DFT results

(010)-oriented Cd3Zn2SeTe4 surface [Imm2, orthorhombic], 6.6 Å film by r²SCAN -> ionization energy 5.34 eV
(11-20)-oriented CoPbO6At surface [P312, trigonal], 5.2 Å film by r²SCAN+rVV10 -> ionization energy 5.88 eV
Ca-Cu-Al compound CaCuAl [I4/mmm, tetragonal], (100) face, 4.3 Å film by HSE -> ionization energy 3.09 eV
lanthanum lutetium oxide (LaLuO3) [P3m1, trigonal], (11-20) face, 3.7 Å film by GGA-PBEsol -> ionization energy 4.54 eV
CdO [I4/m], (110) surface, 12.8 Å film by HISS -> ionization energy 6.68 eV
perovskite YGaO3 [Pnma], (001) surface, 7.9 Å film by r²SCAN+D3(BJ) -> ionization energy 6.27 eV
(010)-oriented Ga3Al2PAs4 surface [Cm, monoclinic], 8.0 Å film by TM -> ionization energy 5.28 eV
MgZn2S2Te [Imm2], (100) surface, 6.0 Å film by HSE -> ionization energy 5.66 eV
(010)-oriented CaH2F4 surface [Fddd, orthorhombic], 5.0 Å film by GGA-PBEsol -> ionization energy 8.99 eV
cesium lead bromide (Cs2PbBr4) [C2/m, monoclinic], (100) face, 18.7 Å film by LDA -> ionization energy 5.56 eV
lanthanum yttrium sulfide (LaYS3) [P21/m, monoclinic], (100) face, 15.6 Å film by r²SCAN -> ionization energy 5.78 eV
InGaSTe, V_Te^{0} defect in a sheet, 36-atom cell by SOGGA (remark: doubtful) -> ionization energy 5.64 eV
CaPb2O2Cl2, Sb substituting for Pb in a sheet, 1 in 10 by HSE (remark: doubtful) -> ionization energy 4.63 eV
(010)-oriented sigma-nickel(II) pyrophosphate surface, 9.8 Å film by r²SCAN (remark: not the ground state) -> ionization energy 7.04 eV
cadmium mercury zinc telluride (CdHgZn2Te4) [Cm, monoclinic], (010) face, 8.8 Å film by HSE -> ionization energy 5.74 eV
barium cobalt fluoride (BaCo2F6) [P-31m, trigonal], (11-20) face, 8.0 Å film by HSE -> ionization energy 7.01 eV
rubidium silver chloride (RbAg2Cl3) [Immm, orthorhombic], (100) face, 8.5 Å film by r²SCAN -> ionization energy 5.41 eV
(010)-oriented La4N2O3 surface [C2/m, monoclinic], 7.3 Å film by EV93 -> ionization energy 2.68 eV
yttrium molybdenum nitride (YMoN3) [Pmc21, orthorhombic], (010) face, 11.8 Å film by HSE12s -> ionization energy 5.68 eV
magnesium tin zinc oxide (MgSn4ZnO6), two-dimensional crystal by LDA+U (remark: doubtful) -> ionization energy 5.25 eV
Sr-Mg-Bi compound Sr2MgBi2 [Cmc21, orthorhombic], (110) face, 14.1 Å film by HSE -> ionization energy 3.25 eV
(11-20)-oriented TlCdAsBr6 surface [P312, trigonal], 10.4 Å film by LDA -> ionization energy 6.82 eV
titanium tin platinum selenide (TiSnPt2Se8) [Cm, monoclinic], two-dimensional crystal, 3 layers by optB88-vdW (remark: doubtful: the reference from which the result counts may be unsound) -> ionization energy 5.56 eV
(001)-oriented tetragonal palladium(II) fluoride surface, 3.5 Å film by r²SCAN -> ionization energy 5.69 eV